Computed values

Compound & Symmetry & Method & Result \\
\hline
Rb$_2$VBr$_2$I$_4$ & I4/mmm & r²SCAN & density 4.286 g/cm³; mean distance to the nearest neighbour 2.893 Å; lattice constant a 8.327 Å; lattice constant c 9.938 Å; mean distance from the V site to its 6 nearest neighbours 2.657 Å \\
Hf$_3$Pt & Pm$\bar{3}$n & HISS & density of states within about 0.2 eV of the Fermi level 0.851 states/eV per atom \\